Crystal	Space group	System	Functional	Result
TaNbC2 (tantalum niobium carbide)	R3m	(11-20) slab, thickness t = 4.6 Å	HSE06	density of states N(E) averaged over approximately E_F ± 0.2 eV 0.369 states/eV per atom
Hf2ZrTiN4 (hafnium zirconium titanium nitride)	P4/mmm	O on the N site (next to 4 Hf and 2 Zr), substitution level 1/16	PBEsol	energy of substitution -1.1 eV
HgCu2SiTe3S	Cm	-	r²SCAN	calculated band gap 0.2 eV
RbNaIrF6 (rubidium sodium iridium fluoride)	P312	neutral Li in an interstitial position, relative to the pure elements, supercell of 27 atoms	PET-OMat-S (machine-learned potential)	formation energy -3.3 eV